| crystal | space group | theory | volume per atom [A^3/atom] |
|---|---|---|---|
| triclinic ZnAl2SeTe3 | P1, no. 1 | r2SCAN meta-GGA | 29.2 |